First-principles data

According to r2SCAN meta-GGA, a GaFe4Ti3(110) slab in P4/mmm (6.2 Å film) (remark: doubtful) has a WF of 4.51 eV. At the rev-vdW-DF2 level, a sheet of SbSe2 in C2/m (1 layer) shows an electron affinity (EA) of 4.22 eV. At the HSE06 hybrid DFT level, a (110) film of OsAl (about 11 Å thick, with Ru for the outermost Os) shows an electronic DOS in a window of about ±0.2 eV centered on the Fermi energy of 0.693 states/eV per atom. According to HSE06 hybrid DFT, tetragonal SiS2 has a theoretical largest energy gap near the Fermi level of 4.200 eV and a theoretical highest occupied to lowest unoccupied eigenvalue gap of 4.200 eV.